Calculated properties

* orthorhombic ThTlAuSe3 (thorium thallium gold selenide) (Cmcm, no. 63): r2SCAN onset of the high-absorption region (α ≥ 10/μm) 2.459 eV, reflectance at 589 nm 31.75 %, index of refraction n for 589 nm light 3.575, extinction coefficient at 589 nm 0.147, index of refraction n for 193 nm light 1.877, extinction coefficient at 193 nm 1.661
* orthorhombic Sr2Co2CuO5 (strontium cobalt copper oxide) (Amm2, no. 38), lattice parameters set to Ca2Co2CuO5 values: r2SCAN mean NN distance 2.003 Å, avg. NN distance at the Sr site (8 neighbors) 2.513 Å